Calculated properties

HSE06-D3(BJ)//r²SCAN+rVV10 gives the reaction O-H* + TiCp(NMe2)3 → O-Ti(C5H5)(NMe2)2* + HNMe2 (first ligand exchange) on α-cristobalite SiO2(101) with a single-silanol surface concentration of 4.9 × 10¹⁴ cm⁻² (1.63 nm² cell) (remark: not checked against measurements) an adsorption energy before reaction (negative if bound) of -1.16 eV, a reaction energy (from the separated reactants to the separated products) of -1.61 eV, a reaction energy (from the separated reactants to the separated products, at the best site found) of -1.74 eV and a reaction energy (from the separated reactants to the adsorbed products, before desorption) of -1.23 eV.
optB86b-vdW on r²SCAN geometries gives cadmium diffusion via vacancies in cubic AlRh (Pm-3m, No. 221) (on Rh's site, paired with a vacancy of Rh) (remark: not checked against measurements; an upper bound; activation energies built on it missed their lab check) a migration barrier (in all three dimensions) of 3.30 eV and a top of the highest hop in which the guest moves (above the lowest guest-vacancy pair) of 1.28 eV.
r²SCAN on HSE06 geometries predicts that a beryllium atom occupying a silicon lattice site (BeSi) in 3C-CSi (F-43m, No. 216) (3C polytype, charge -1, spin 1/2, about C3v symmetry, nucleus: C with 1 Be at 1.82 Å and 3 Si at 1.85 to 1.86 Å, 3.22 Å from the atom with the most spin, mean of 3 alike) has a net spin on the atom (in its Voronoi cell) of 0.038 electrons.
RPBE ΔSCF on r²SCAN+rVV10 geometries predicts that an O atom (in C11H10Co2O5; bonded to C, and to 2 Mo of the surface) of the adsorbed product of the step CCTBA → CO* + C11H10Co2O5* (CCTBA dissociates at its Co-C bond) on pristine molybdenum (110) substrate (coverage 0.89 per nm²) (remark: its lab check passed, but had no case like this; the product may have lower forms) has a core-level O 1s binding energy (from the Fermi level, calibrated to one measured line) of 531.32 eV.
ωB97M-V/SMD//B3LYP-D4 gives the third intermediate in the aqueous cleavage of the Si-N bond of Si(NH2)F2-NHSiH3 (a cluster model of silicon nitride) by H2F3⁻ (3 further explicit waters, etchant at 1 mol/L, associative path; at this point: adduct) a Si-N Wiberg bond order (bond to the leaving group) of 0.68, an intrinsic atomic orbital charge on the central Si of 1.89 e, an intrinsic atomic orbital charge on the leaving N of -1.19 e and a Si-O Wiberg bond order (new bond) of 0.39.
r2SCAN predicts that a Zn atom (bonded to 4 O at 1.93 to 2.03 Å) in amorphous Ga-Zn oxide (Ga:Zn = 1:5) (defect-free, quenched sample 7) (remark: such values missed their lab check; a learned potential made the glass) has a quadrupole coupling C_Q of ⁶⁷Zn of 14.4 MHz and a field-gradient asymmetry η of 0.28.
r2SCAN gives a freestanding 3.09 nm thick membrane with (010) surface orientation, made of orthorhombic Si2Ti (Fddd, No. 70) (with a the shortest axis and c the longest, 45 atomic layers, both faces Si-terminated and cut 0.72 Å above the next Ti layer, 300 K, current along [10-1]) (remark: not checked against measurements) a ballistic conductance per width (Fermi level shifted by -0.2 eV) of 20.3 G₀/nm, a ballistic conductance per width (Fermi level shifted by -0.1 eV) of 20.2 G₀/nm, a ballistic conductance per width (Fermi level shifted by +0.1 eV) of 17.8 G₀/nm and a ballistic conductance per width (Fermi level shifted by +0.2 eV) of 16.7 G₀/nm.
RPBE on rescaled r²SCAN geometries gives the W-W pair (W on Cu's site) in Cu (Fm-3m) (108-site supercell, 3.64 Å apart, on lattice sites 3.57 Å apart, sharing 4 host neighbours) (remark: the same calculation in r2SCAN missed its lab check on indium's pairs in Cu and Ag; the interaction reaches far, so further shells and periodic images may matter) a binding energy (positive if they attract) of 0.143 eV.
rev-vdW-DF2 gives an ordered monolayer of the thiol C12H26S (R-SH → RS* + ½ H2, R = dodecyl) on bare (0001) surface of θ-TaN ending in an Ta layer (3.84 molecules per nm², 2 per cell) a number of gauche bonds in the tails of 0 per cell, a mean number of bonds to the surface of 3 per molecule and a mean bond length from the molecule's S to the surface's Ta of 2.54 Å.
r²SCAN+rVV10 predicts that the reaction B-N + HBr → B-Br + H-N of one molecule with one B-N bond in amorphous sp²-bonded BN (at one 1.44 Å bond picked for a low transition state, with the attacked B bonded to 3 N, and the leaving N to 3 B at angles of 106° and 112° to the bond) (remark: the glass is a bond-switching model; the molecule falls apart with no barrier; the attacked bond doesn't fully break) has a theoretical gap of the cell at Γ (in the product) of 2.39 eV.
ωB97M-V/C-PCM//B3LYP-D4 gives strained SiO2 etching by H2PO4⁻(aq) (ring cluster Si(OH)2O(SiH2O)2, Si-O bond broken at Si(OH)2-O) (3 further explicit waters, etchant at 1 mol/L, associative path) (remark: this method missed its lab check; the change with temperature is unreliable) a log10 of the Eyring rate per bond in s⁻¹ (80 °C, 1 mol/L of etchant) of 3.9 and a log10 of the Eyring rate per bond in s⁻¹ (160 °C, 1 mol/L of etchant) of 3.6.
TASK gives an O vacancy with added H near the interface of amorphous Al2O3 on SnO(001) (2.7 Å into the SnO from interface 1) (remark: one site in one model; one charge is only metastable; includes a wider rearrangement of the stack; its depth differs with its charge; the same calculation in HSE06 missed its lab check) a transition level above valence band of SnO (0/-1) of 0.50 eV.
r²SCAN ΔSCF gives Ca on Ga's site next to Hf on Ga's site in β-Ga2O3 (C2/m) (charge 0, on the Ga site with 6 O at 1.94 to 2.07 Å, atom: Hf with 6 O at 1.96 to 2.16 Å, part of the defect) (remark: such values missed their lab check, which had only other elements; the frozen core may make Hf's shifts 10 to 20% too large) a core-level Hf 4f binding-energy shift (relative to Hf on Ga's site at charge +1) of -0.62 eV, an initial-state part of the Hf 4f shift (relative to Hf on Ga's site at charge +1) of -0.63 eV and a final-state (screening) part of the Hf 4f shift (relative to Hf on Ga's site at charge +1) of 0.01 eV.
r2SCAN gives a tin atom occupying an arsenic lattice site (SnAs) in cubic AsIn (F-43m, No. 216) (charge +1, 2 unpaired electrons) (remark: rough, as its electronic state depends on the k-points) a distance from Sn to In (the nearest In) of 2.74 Å and a distance from Sn to In (the 2nd to 4th nearest In) of 2.80 Å.
r2SCAN gives tetragonal AlTi (P4/mmm, No. 123) (L10 structure, in tension along [100], other stresses relaxed) (remark: run without spin, though a magnetic state lies lower at the highest stress; past the first instability in r2SCAN) a transverse strain (perpendicular to the load and to [010], at 15% tensile strain) of -7.8 % and a transverse strain (perpendicular to the load and to [010], at 17.5% tensile strain) of -11.2 %.
HISS predicts that an O interstitial near the HfO2/GaN(0001) interface (3.5 Å into the amorphous HfO2 from interface 1, the Ga face, (0001), of GaN against HfO2, bonded to 3 Hf + 1 O at charge 0, bonded to 4 Hf at charge -2) (remark: one site in one model; includes a wider rearrangement of the stack; not converged with the cell's size; the same calculation in HSE06 missed its lab check) has an effective correlation energy U (charge -1) of -1.48 eV.
r²SCAN+rVV10 with HSE06 band edges gives interstitial Mo in stibnite Sb2S3 (Pnma) (remark: a lower state may be missing; less sure for a partly filled d or f shell; a charge may not be stable) a transition level above valence band (-3/-4) of 1.75 eV and a transition level below conduction band (-3/-4) of 0.08 eV.
r2SCAN gives a Ga atom (bonded to 4 O at 1.81 to 1.91 Å) in amorphous phase of In-Ga-Zn-O with 3:1:1 cation stoichiometry (defect-free, quenched sample 5) (remark: such values missed their lab check; a learned potential made the glass) a quadrupole coupling C_Q of ⁷¹Ga of 19.0 MHz and a field-gradient asymmetry η of 0.33.
DLPNO-CCSD(T)/CBS//B3LYP-D4 plus ωB97M-V/SMD solvation predicts that aqueous Si-O scission with F⁻ as the etching species (Si(OSiH3)F2-OSiH3 cluster for SiO2) (1 further explicit water, etchant at 1 mol/L, associative path) (remark: this method missed its lab check; with so few waters the separated reactants lie too high, so the etchant seems too reactive) has a Gibbs energy of the reactant complex relative to the separated reactants (25 °C) of 30.6 kJ/mol, a Gibbs energy of the first transition state relative to the separated reactants (Si-F forms, 25 °C) of 36.6 kJ/mol, a Gibbs energy of the first intermediate relative to the separated reactants (adduct, 25 °C) of -50.5 kJ/mol, a Gibbs energy of the second intermediate relative to the separated reactants (adduct, 25 °C) of -16.8 kJ/mol, a Gibbs energy of the third transition state relative to the separated reactants (Si-O breaks and H transfer, 25 °C) of 44.5 kJ/mol and a Gibbs energy of the product complex relative to the separated reactants (25 °C) of -40.6 kJ/mol.
r2SCAN predicts that an O dangling bond (backed by one Ge) with added H near the interface of GeO2 on Ge(001) (model 2) (4.3 Å into the amorphous GeO2 from interface 2) (remark: one site in one model; a lower structure may be missing; its rebonding leaves an atom further out short of a bond; not checked against measurements) has a binding energy (positive if bound) relative to interstitial H 4.1 Å into the amorphous GeO2 (Fermi level at the CBM of Ge) of 1.37 eV.
optB88-vdW//rev-vdW-DF2 gives the deposition of one formula unit of solid MoN from one MoF5(g) and 5/3 NH3(g), releasing 1/3 N2(g) and 5 HF(g) (remark: this method missed its lab check, putting depositions too far uphill) an electronic reaction energy of 1.17 eV, a reaction free energy with each gas at 1 bar (200 °C) of -0.45 eV, a reaction free energy with each gas at 1 bar (300 °C) of -0.75 eV and a reaction free energy with each gas at 1 bar (400 °C) of -1.05 eV.
HSE06 gives a nitrogen–aluminum defect pair (NO–AlZr) in baddeleyite (O2Zr) (charge +1, spin 1/2, on the O site with 3 Zr at a mean 2.09 Å, about C1 symmetry) (remark: this charge is never the stable one) a net spin on all the Al atoms of 0.00 electrons, a net spin on all the N atoms of 0.79 electrons, a net spin on all the O atoms of 0.21 electrons and a net spin on all the Zr atoms of 0.00 electrons.
HSE06-D3(BJ)//r²SCAN+rVV10 predicts that the ligand transfer F* + SiCl4 → Cl* + SiFCl3, which hands Cl to the added Zr atom (originally bonded to 6 F; already with 1 Cl in place of as many F) on β-ZrF4(100) with one added ZrF4 unit (1.54 nm² cell) (remark: r2SCAN+rVV10 missed its lab check on barriers) has an activation barrier (from the adsorbed state) of 0.74 eV, a transition-state energy (relative to the separated reactants) of 0.16 eV, a reverse barrier (from the adsorbed products) of 0.85 eV and an overall barrier (largest rise from any state to a later one, desorption included) of 0.74 eV.
RPBE//rev-vdW-DF2 gives Al(CH3)2 adsorbed on Al-terminated RuAl(100) precovered with 1.9 dmbd per nm² (1.61 nm² cell, dmbd: 2,3-dimethylbutadiene) (remark: the same calculation in rev-vdW-DF2 missed its lab check on clean surfaces; the program warned about an electronic state; the clean surface's cell may differ in width) a change in adsorption energy from the clean surface (positive if weaker) of 0.29 eV.